First-principles data

Compound	Symmetry	System	Method	Remark	Result
β-Si3N4(0001) with NH2 and NH coverages of 6.0 and 6.0 nm⁻²	-	band of the antisymmetric Si-N stretch of NH bonded to two Si (one mode per cell) at the reacting site before the step N-H* + Hf(OMe)4 → N-Hf(OMe)3* + MeOH, 1.5 nm² surface cell	PBEsol	such values missed their lab check in r2SCAN+rVV10; less sure, as it couples to atoms that were held	harmonic wavenumber 933 cm-1
H-terminated Si(100)-(2×1) (one H per dimer atom)	-	band of the umbrella of CH3 bonded to C (3 modes per cell) at the reacting site after the step Si-H* + Hf(NEtMe)4 → Si-Hf(NEtMe)3* + HNEtMe, 1.2 nm² surface cell	r2SCAN+rVV10	the product may have lower forms	harmonic freq. (intensity-weighted avg.) 1383 cm-1
Ge(100)-2×1 saturated with one OH and one H per dimer (OH groups aligned on one side of the row)	-	band of the antisymmetric C-H stretch of CH3 bonded to N (the 2nd highest in wavenumber of 3 such; one mode per cell) at the reacting site after the step O-H* + Hf(NEtMe)4 → O-Hf(NEtMe)3* + HNEtMe, 1.3 nm² surface cell	PBEsol	the product may have lower forms	harmonic wavenumber 2978 cm-1
α-cristobalite SiO2(101) slab bearing 4.9 NH2 per square nanometer of surface	-	band of the symmetric N-H stretch of weakly hydrogen-bonded NH2 bonded to Si (the lower in wavenumber of 2 such; one mode per cell) at the reacting site before the step N-H* + Hf(NEtMe)4 → N-Hf(NEtMe)3* + HNEtMe, 1.6 nm² surface cell	PBEsol	such values missed their lab check in r2SCAN+rVV10; one of several forms of this termination	harmonic wavenumber 3254 cm-1
monoclinic HfO2	P21/c	In on Hf's site next to interstitial H, charge 0, C1 symmetry, local vibrational mode: the 2nd highest of 2, a bend or wag of H across its bond to O	r²SCAN	-	harmonic wavenumber 939 cm-1; ¹⁸O-labelled mode wavenumber in the harmonic approximation (label replacing one ¹⁶O at 0.97 Å from the H of the defect) 936 cm-1
TiN(111), with a full layer of O in the places of the next N	-	band of the symmetric Ti-O stretch of O bonded to three Ti (the highest in wavenumber of 3 such; one mode per cell), 0.9 nm² surface cell	PBEsol	such values missed their lab check in r2SCAN+rVV10; an idealized termination	harmonic wavenumber 596 cm-1
corundum (aluminum oxide)	-	Zr(Al)-H(i) pair, charge -2, C3 symmetry, local vibrational mode: the 2nd highest of 2, a bend or wag of H across its bonds to Al and Zr, 2-fold degenerate	PBEsol at r2SCAN's lattice	-	harmonic wavenumber 1057 cm-1
4H-silicon carbide	-	P(C)-C(i) pair, 4H polytype, charge +1, C1 symmetry, local vibrational mode: the 2nd highest of 2	HSE06 at r2SCAN's lattice	may lie within the host's longitudinal optical band	harmonic wavenumber 975 cm-1
AlN(10-10) passivated with one NH2 group on every outermost Al and one H atom on every outermost N	-	band of the symmetric N-H stretch of weakly hydrogen-bonded NH2 bonded to Al and Hf (one mode per cell) at the reacting site after the step N-H* + Hf(NEtMe)4 → N-Hf(NEtMe)3* + HNEtMe, 0.9 nm² surface cell	PBEsol	the product may have lower forms	harmonic wavenumber 3256 cm-1
gaseous CoHCl⁺	-	triplet, rearranged, cation of: chlorohydridocobalt	ωB97X-D3(BJ)	-	ω_harm (mode 1 of 3, numbered by increasing wavenumber) 201 cm-1; ω_harm (mode 2 of 3, numbered by increasing wavenumber) 541 cm-1; ω_harm (mode 3 of 3, numbered by increasing wavenumber) 2925 cm-1
gaseous SeO2Br⁻	-	singlet, anion of: bromodioxoselenium	ωB97X-D3(BJ)	-	ω_harm (mode 1 of 6, numbered by increasing wavenumber) 143 cm-1; ω_harm (mode 2 of 6, numbered by increasing wavenumber) 162 cm-1; ω_harm (mode 3 of 6, numbered by increasing wavenumber) 265 cm-1; ω_harm (mode 4 of 6, numbered by increasing wavenumber) 395 cm-1; ω_harm (mode 5 of 6, numbered by increasing wavenumber) 974 cm-1; ω_harm (mode 6 of 6, numbered by increasing wavenumber) 994 cm-1
gaseous HfOI	-	name: iodooxohafnium	ωB97X-D3(BJ)	-	ω_harm (mode 1 of 3, numbered by increasing wavenumber) 133 cm-1; ω_harm (mode 2 of 3, numbered by increasing wavenumber) 217 cm-1; ω_harm (mode 3 of 3, numbered by increasing wavenumber) 976 cm-1
bare Al(111)	-	band of the antisymmetric Hf-Cl stretch of Cl bonded to Hf (2 modes per cell) at the reacting site after the step HfCl4 → HfCl3* + Cl*, 1.1 nm² cell	rev-vdW-DF2	such values missed their lab check in r2SCAN+rVV10; the product may have lower forms	harmonic freq. (intensity-weighted avg.) 347 cm-1
gaseous NH2Cl	-	name: chloroamine	ωB97X-D3(BJ)	-	ω_harm (mode 1 of 6, numbered by increasing wavenumber) 743 cm-1; ω_harm (mode 2 of 6, numbered by increasing wavenumber) 1058 cm-1; ω_harm (mode 3 of 6, numbered by increasing wavenumber) 1214 cm-1; ω_harm (mode 4 of 6, numbered by increasing wavenumber) 1621 cm-1; ω_harm (mode 5 of 6, numbered by increasing wavenumber) 3505 cm-1; ω_harm (mode 6 of 6, numbered by increasing wavenumber) 3596 cm-1
monoclinic gallium(III) oxide	-	Sn(Ga)-H(i) pair, charge 0, at a 6-fold site of Ga, Cs symmetry, local vibrational mode: the 2nd highest of 3	RPBE at r2SCAN's lattice	-	harmonic wavenumber 1483 cm-1
H-terminated diamond(111) (one H per surface C atom)	-	loss peak (mostly the C-H stretch of CH bonded to three C) in the infrared difference spectrum (after less before, reacting groups only, field normal to the surface, 20 cm-1 line width) of the step C-H* + SiMe3(NMe2) → C-SiMe3* + HNMe2, 0.9 nm² surface cell	r2SCAN+rVV10	the product may have lower forms	harmonic wavenumber 2926 cm-1
IGZO	#10	Mg(Zn)-Si(Ga) pair, Ga and Zn ordered in rows, charge +1, C1 symmetry, local vibrational mode: the 4th highest of 4	r²SCAN	its lab check passed, but had no case like this	harmonic wavenumber 782 cm-1; harmonic frequency with the defect's ²⁸Si replaced by ³⁰Si 775 cm-1
clean AlAs(110)	-	band of the Al-As stretch of AsH bonded to Al and C (mixed with the motion of the slab's own bonds; one mode per cell) at the reacting site after the step AsH2C(CH3)3(g) → AsHC(CH3)3* + H* (at two bonded surface atoms (bare Al and bare As)), 1.4 nm² surface cell	r2SCAN+rVV10	the product may have lower forms	harmonic wavenumber 366 cm-1; ν̃_harm with H replaced by ²H 365 cm-1
gaseous RhO2⁺	-	singlet, cation of: rhodium dioxide	ωB97X-D3(BJ)	-	ω_harm (mode 1 of 3, numbered by increasing wavenumber) 202 cm-1; ω_harm (mode 2 of 3, numbered by increasing wavenumber) 829 cm-1; ω_harm (mode 3 of 3, numbered by increasing wavenumber) 861 cm-1
disilicon dinitride oxide	#36	V(O)-H(i) pair, charge +1, Cs symmetry, local vibrational mode: the highest of 2	PBEsol at r2SCAN's lattice	the H fills the vacancy; rough, as the stretch pulls hard on its neighbours	harmonic wavenumber 1590 cm-1
cubic yttria	-	Si(Y)-V(Y) pair, charge -2, C1 symmetry, local vibrational mode: the highest of 4, mainly a stretch of O-Si	RPBE at r2SCAN's lattice	its lab check passed, but had no case like this	harmonic wavenumber 845 cm-1